Compound & Space group & System & Theory & Remark & Change in fault energy per 1% of sites, estimated for a dilute random solid solution [mJ/m²] \\
\hline
Ru & Fm$\bar{3}$m, #225 & Ag substituting for Ru at the (111) coherent twin boundary & DFT (r2SCAN) & this method missed its lab check; the reference site may not be converged & 11.3 \\